Computed values

- Se2S (P21/c): r2SCAN meta-GGA shear modulus G 7 GPa, Young's modulus E 18 GPa
- (100)-oriented CuAl2-type Ta₂Ni surface (I4/mcm, no. 140), NSP calculation: r2SCAN meta-GGA WF 3.67 eV